* triclinic Zn4Ge4SiAs7 in P1, dopants close together: r²SCAN (remark: doubtful) pair binding energy (negative = bound) -0.098 eV
* monoclinic Ga8RhSe7 in Pm, dopant pair: middle: rVV10 pair binding energy (negative = bound) -0.195 eV
* orthorhombic Ta4ScV7 in Cmm2, dopants close together: HSE (remark: doubtful: it includes the strain energy of another functional's geometry) pair binding energy (negative = bound) -0.421 eV
* trigonal SnPd7Te8 in P3m1, dopants close together: MACE-MPA-0 (machine-learned potential) pair binding energy (negative = bound) -0.053 eV
* monoclinic In4Ga2B2As7N in Cm, dopant pair: middle: SCAN+rVV10 (remark: doubtful: it includes the strain energy of another functional's geometry) pair binding energy (negative = bound) -1.331 eV
* triclinic Mg5PbGe6O18 in P1, dopants close together: PET-OMat-S (machine-learned potential) pair binding energy (negative = bound) -0.978 eV
* Nb8ReN9 in R3m, far pair: HSEsol (remark: doubtful: it includes the strain energy of another functional's geometry) pair binding energy (negative = bound) 1.009 eV
* orthorhombic CdAg5Al10 in Imm2, dopant pair: middle: r²SCAN (remark: doubtful: the cells may differ in a second way, such as a distortion that only some of them made, so their differences needn't come from the stated change) pair binding energy (negative = bound) -0.044 eV
* orthorhombic Mg5CrSi6O18 in Imm2, dopants close together: HSEsol (remark: doubtful: it includes the strain energy of another functional's geometry) pair binding energy (negative = bound) 0.022 eV
* orthorhombic Rh4LiSn7 in Imma, well-separated dopants: BLYP (remark: doubtful: it includes the strain energy of another functional's geometry) pair binding energy (negative = bound) 0.119 eV
* monoclinic Al7GeC4O4 in Cm, dopants close together: LDA (remark: doubtful: it includes the strain energy of another functional's geometry) pair binding energy (negative = bound) -0.672 eV
* triclinic Nb2Mo2O9N in P1, dopant pair: middle: HSE (remark: doubtful: it includes the strain energy of another functional's geometry) pair binding energy (negative = bound) -0.798 eV
* hexagonal Sr8Cu7Pd in P-6m2, well-separated dopants: BEEF-vdW (remark: doubtful: it includes the strain energy of another functional's geometry) pair binding energy (negative = bound) 0.047 eV
* tetragonal Ta4CdRh11 in P4/mmm, dopant pair: middle: PET-OMat-S (machine-learned potential) pair binding energy (negative = bound) -0.017 eV
* AlPt13Pd2 in Amm2, middle pair: HSE (remark: doubtful: it includes the strain energy of another functional's geometry) pair binding energy (negative = bound) 0.613 eV
* LaZr7Si4 in Imma, far pair: mBEEF (remark: doubtful: it includes the strain energy of another functional's geometry) pair binding energy (negative = bound) -0.118 eV
* triclinic Mg3Al2Pb10S15 in P1, dopants close together: r²SCAN (remark: doubtful: it includes the strain energy of another functional's geometry) pair binding energy (negative = bound) -0.500 eV
* tetragonal Mg11MnB4N12 in I4/mmm, dopant pair: middle: SevenNet-l3i5 (machine-learned potential) pair binding energy (negative = bound) 0.067 eV
* triclinic Sn2Pb19S15Se6 in P1, dopants close together: CHGNet 0.3.0 (machine-learned potential) pair binding energy (negative = bound) 0.006 eV
* trigonal Ti4TaW13 in P3m1, dopants close together: vdW-DF-cx (remark: doubtful: it includes the strain energy of another functional's geometry) pair binding energy (negative = bound) 0.158 eV
* Li2H2Zn2C2SeO7 in Cm, close pair: r2SCAN+D4 pair binding energy (negative = bound) 0.059 eV
* monoclinic Hf15B3C2N10 in C2/m, dopants close together: rev-vdW-DF2 (remark: doubtful: it includes the strain energy of another functional's geometry) pair binding energy (negative = bound) 0.070 eV
* monoclinic Cd5InHg2Zn4S12 in Cm, dopants close together: vdW-DF-cx (remark: doubtful: it includes the strain energy of another functional's geometry) pair binding energy (negative = bound) 0.090 eV
* triclinic Mg7InCu2Ga2 in P1, dopant pair: middle: HSE (remark: doubtful: it includes the strain energy of another functional's geometry) pair binding energy (negative = bound) -0.028 eV
* Y6Li2Cu10Sn3Ge9 in P1, close pair: HSE (remark: doubtful: it includes the strain energy of another functional's geometry) pair binding energy (negative = bound) -0.054 eV
* triclinic Ta2PTe7I2 in P1, dopants close together: MS2 (remark: doubtful: it includes the strain energy of another functional's geometry) pair binding energy (negative = bound) -0.622 eV
* triclinic ordered TiCuAl5.5Ga0.5 in P1, dopants close together: HISS (remark: doubtful: it includes the strain energy of another functional's geometry) pair binding energy (negative = bound) -0.153 eV
* triclinic La3NiInSbS6 in P1, dopants close together: GGA-PBEsol (remark: not the ground state; doubtful: the reference from which the result counts may be unsound) pair binding energy (negative = bound) -2.542 eV
* monoclinic In5SnSe6 in Cm, well-separated dopants: HSE (remark: doubtful: it includes the strain energy of another functional's geometry) pair binding energy (negative = bound) 0.712 eV
* orthorhombic Sc4ZnPt7 in Imm2, dopant pair: middle: r²SCAN (remark: doubtful) pair binding energy (negative = bound) 0.519 eV
* Ru7SSi8 in P1, far pair: r2SCAN+D3(BJ)-ATM pair binding energy (negative = bound) -0.528 eV
* hexagonal Y4IrSi7 in P-6m2, dopant pair: middle: MACE-MPA-0 (machine-learned potential) (remark: doubtful: the cell, or its vacuum, may be too small for this result) pair binding energy (negative = bound) 0.380 eV